Calculated properties

crystal & space group & case & experimental value & functional & remark & electron affinity [eV] \\
\hline
InRbS2 & I-42d, No. 122 & (110)-oriented surface, film 5.2 angstroms in thickness & - & PBEsol & - & 2.20 \\
ZrSSe & P3m1 & sheet, 1 layer & - & PBE+D3(BJ) & - & 5.15 \\
cubic scandium(III) nitride & - & (110)-oriented surface, film 16.0 angstroms in thickness & - & PBE & - & 3.22 \\
NaLiAl2S4 & P3m1 & (11-20) surface, 9.6 Å film & - & HSE06@PBE & - & 3.15 \\
BiSbSTe2 & - & neutral S vacancy (next to 2 Bi and 4 Sb) in a sheet, 20-atom cell & - & optB88-vdW & - & 4.11 \\
zincblende indium monoantimonide & F-43m, No. 216 & (110)-oriented surface, film 9.1 angstroms in thickness & electron affinity 4.59 eV (single crystal, (110) face, photoelectric threshold minus gap) & HSE06 & - & 3.57 \\
AlAs5Ga3In & Cm, No. 8 & (010)-oriented surface, film 6.2 angstroms in thickness & - & HSE06@PBE & - & 4.48 \\
monoclinic AlNbO4 & C2/m & (100) surface, 17.4 Å film & - & PBEsol & - & 4.49 \\
CdHgTe2 & R3m, No. 160 & (11-20)-oriented surface, film 7.1 angstroms in thickness & - & PBE & - & 4.09 \\
MgO & Fm-3m & (001) surface, 17.0 Å film & MgO (Fm-3m): electron affinity 1.2 eV & WC & - & 1.60 \\
pyrite-type osmium(IV) sulfide & - & (001)-oriented surface, film 5.7 angstroms in thickness & - & PBE & - & 4.41 \\
wurtzite ZnSe & P63mc & (10-10) surface, 10.5 Å film & ZnSe (F-43m): electron affinity 4.09 eV (approximate value) & r2SCAN & - & 3.70 \\
BiSb3SeTe5 & Cm & (010) surface, 4.3 Å film & - & r2SCAN+D3(BJ) & - & 3.48 \\
2H-stannic sulfide & P-3m1, No. 164 & nanosheet, 2 layers thick & SnS2 (P-3m1): electron affinity 4.16 eV (single crystal, 300 K, slight surface contamination, possible band bending, XPS and IPES) & r2SCAN+D3(BJ) & - & 5.14 \\
boron antimonide & - & Ge substituting for B in a sheet, 1 out of 16 & - & PBE & - & 4.58 \\
AlInO3 & Cc, No. 9 & (010)-oriented surface, film 12.3 angstroms in thickness & - & PBEsol & - & 4.56 \\
hafnium zirconate & Pc, No. 7 & (010)-oriented surface, film 10.1 angstroms in thickness & - & PBEsol & - & 3.68 \\
wurtzite aluminium antimonide & P63mc, No. 186 & (11-20)-oriented surface, film 4.4 angstroms in thickness & AlSb (zincblende, F-43m): electron affinity 3.65 eV & PBEsol & - & 3.85 \\
GeHfTe4 & Cmc21, No. 36 & (110)-oriented surface, film 11.5 angstroms in thickness & - & r2SCAN & - & 4.31 \\
CaGeN2 & I-42d, No. 122 & (110)-oriented surface, film 5.7 angstroms in thickness & - & PBEsol+D3(BJ) & - & 2.63 \\
BiSbSnTe4 & - & nanosheet & - & PBEsol & doubtful & 4.35 \\
SiP & - & sheet & - & PBE0@PBE & - & 3.20 \\
zincblende GeSi & F-43m, No. 216 & (110)-oriented surface, hydrogen-terminated film, 15.7 Å thick & - & PBEsol & - & 3.62 \\
STeZn2 & P3m1, No. 156 & (11-20)-oriented surface, film 4.0 angstroms in thickness & - & PBEsol & - & 2.95 \\